Simulation summary

crystal & space group & theory & remark & result \\
\hline
Ta2H & P23 & DFT-r2SCAN & - & volume per atom 13.0 A^3/atom \\
Tl2PbCl4 & I-42d, No. 122 & r2SCAN+rVV10 & - & net spin moment 0.00 Bohr magnetons per atom \\
NpB2O6 & C2 & r2SCAN+rVV10 & the magnetic order is undecided & net spin moment 0.00 Bohr magnetons per atom \\
KLiCd3S4 & P3m1 & HSEsol & - & volume per atom 23.5 A^3/atom \\
Li2ZnO2 & Fdd2, No. 43 & a fit to the RPA's screening (on r2SCAN's bands) & - & range-separation parameter μ 1.37 Å⁻¹ \\
Ra3As2S8 & C2/c, No. 15 & r2SCAN+rVV10 & - & crystallographic density D_x 4.94 g cm⁻³; E_hull (compound itself excluded from the hull) -36 meV per atom; cohesive energy of the solid 4.05 eV per atom \\
CrVO4-type VPO4 & - & r2SCAN+rVV10 & - & energy separation between spin-up and spin-down conduction band minima 0.00 eV \\
LiLaTe2 & P3m1, No. 156 & DFT-r2SCAN & - & crystallographic density D_x 4.75 g cm⁻³; E_hull (compound itself excluded from the hull) 32 meV per atom; cohesive energy of the solid 4.11 eV per atom \\